Simulation summary

compound  system  method  remark  result
Al(C2H5)F* → AlF* + C2H5* on Al/Ru-terminated RuAl(110)  -  rev-vdW-DF2  this method puts whole depositions too far uphill  reaction energy (each species adsorbed separately) -0.38 eV
amorphous HfAl2O5  reaction Al-O + H2 → Al-H + H-O of one molecule with one Al-O bond, at one 1.79 Å bond picked as typical, with the attacked Al bonded to 4 O, and the leaving O to 2 Al and 2 Hf at angles of 107°, 109° and 110° to the bond  rev-vdW-DF2 on r²SCAN+rVV10 geometries  the same calculation in r2SCAN+rVV10 missed its lab check on reaction energies; a learned potential made the glass; other bonds change too; the search is unsure in glasses with a metal; the attacked bond doesn't fully break  reaction energy (from the free gas and the empty glass, negative if favourable) 1.92 eV
the reaction CH3C(CH3)CH3* → CH3C(CH2)CH3* + H* on Hf/N-terminated HfN(100)  -  optB88-vdW//rev-vdW-DF2  not checked against measurements  reaction energy (each species adsorbed separately) 0.18 eV
CH3CH2OH* → CH3CH2O* + H* on Rh(111) with 2.5 Me-amd per nm²  1.57 nm² cell, Me-amd: N,N'-dimethylacetamidinate  optB88-vdW//rev-vdW-DF2  not checked against measurements  reaction energy (each species adsorbed separately) -0.04 eV
reaction Si2H6* → 2 SiH3* on Si-terminated tetragonal MoSi2(112) precovered with 19.4 Mo per nm²  1.24 nm² of surface per periodic cell  r²SCAN+rVV10//rev-vdW-DF2  not checked against measurements; the surface itself rearranges; the layer rearranges into a lower form than its reference; an adsorbed state may be short-lived; it may split as it lands  reaction energy (each species adsorbed separately) -2.57 eV
otherwise H-terminated diamond(001)-(2×1) surface  reaction F* + H* → HF(g) (recombinative desorption) at the two atoms of one dimer (C-F and C-H), cell cross-section 1.01 nm² parallel to the surface  ωB97M-V//r²SCAN+rVV10 with a CCSD(T) cluster correction  not checked against measurements  reaction energy (to the separated products) 2.96 eV; reaction energy (to the adsorbed products, before desorption) 2.64 eV; desorption energy of the gaseous product 0.32 eV
*HCHO → *CH2 + *O on PF3*-precovered Ru(0001), 2.9 PF3* nm⁻²  1.02 nm² of surface per periodic cell  RPBE//rev-vdW-DF2  not checked against measurements  reaction energy (each species adsorbed separately) -0.85 eV
ZrBr2* + H* → ZrBr* + HBr* step on Al-terminated ZrAl3(110) with the D0₂₃ structure  -  RPBE//rev-vdW-DF2  this method puts whole depositions too far uphill  reaction energy (each species adsorbed separately) 1.78 eV
reaction Ir(EtCp)(cod)* → Ir(cyclo[CH2CH2CHCHCH2CHCHCH])(EtCp)* + H* on Ir(100)  cod: 1,5-cyclooctadiene  optB88-vdW//rev-vdW-DF2  this method puts whole depositions too far uphill; an adsorbate's ring lies on the surface, and has nearly left its metal  reaction energy (each species adsorbed separately) -2.88 eV
clean (111) surface of Pt  reaction N2H4 → NH2* + NH2* (dissociative adsorption), cell cross-section 1.07 nm² parallel to the surface  rev-vdW-DF2//r²SCAN+rVV10  not checked against measurements; a structure isn't fully relaxed; its electronic state is in doubt  reaction energy (from the separated reactants to the product) -1.05 eV
Si0.5Ge0.5(100)-2×1 capped with one F per dimer atom  etch step (*Si)SiF3 + F(g) → *Si• + SiF4(g) (F• breaking the last Si-Si back bond; once the site has reacted with 2 F2), initial bond lengths of one Si at the site: Si–F 1.56, 1.58 and 1.59 Å, Si–Si 2.34 Å, 1.22 nm² surface cell  r²SCAN+rVV10  not checked against measurements; its electronic state is in doubt; one random arrangement of the alloy  reaction energy (from the separated reactants to the adsorbed products, before desorption) -4.75 eV; desorption energy of the gaseous product 0.55 eV
amorphous Si3N4 with 4.3 NH2 and 4.3 NH per nm²  etch step (*N)2(*NH)Si(NH2) + HF(g) + H2O(g) → (*N)2(*NH)SiF + H2O(g) + NH3(g) (HF replacing NH2, with H2O as the proton's relay), at the Si that starts bonded to N at 1.71, N at 1.71, N at 1.81 and N at 1.85 Å, whose 1.71 Å bond breaks, 1.16 nm² cell  r²SCAN+rVV10  not checked against measurements; its edge-sharing tetrahedra may be unusually reactive; one patch of a glass that a learned potential made; one site of one small amorphous model; the surface is metastable, as it has a lower form  reaction energy (from the separated reactants to the separated products) -1.01 eV; reaction energy (from the separated reactants to the adsorbed products, before desorption) -2.03 eV; desorption energy of both gaseous products 1.03 eV
elementary reaction SiH3Cl* → SiH2Cl* + H* on the Si-terminated (111) surface of C54-phase TiSi2 at a preadsorbed I coverage of 5.9 nm⁻²  1.36 nm² of surface per periodic cell  rev-vdW-DF2  not checked against measurements; the surface itself rearranges; the layer has a lower arrangement that the search missed  reaction energy (each species adsorbed separately) 0.01 eV
loss of one O atom from adsorbed CH2C(O)CHCC to the surface, forming CH2CCHCC* and O*, on Al-terminated NiAl(100)  -  RPBE//rev-vdW-DF2  not checked against measurements  reaction energy (each species adsorbed separately) -0.23 eV
the reaction SiH3CH3* → SiH2CH3* + H* on Ni/Si-terminated NiSi(111) precovered with 1.9 (EtCp) per nm²  1.54 nm² cell  RPBE//rev-vdW-DF2  not checked against measurements  reaction energy (each species adsorbed separately) -1.37 eV
fluorinated rutile SnO2(110) surface with F coverage of 9.3 nm⁻²  ligand transfer F* + Hhfac → hfac* + HF, which hands hfac to a top Sn atom (originally bonded to 5 O and 1 F), simulation cell with a 1.29 nm² cross-section parallel to the surface  HSE06-D3(BJ)//r²SCAN+rVV10  not checked against measurements; its electronic state is in doubt; sensitive to the slab's thickness  reaction energy (from the separated reactants to the separated products) 0.49 eV; desorption energy of the gaseous product 0.33 eV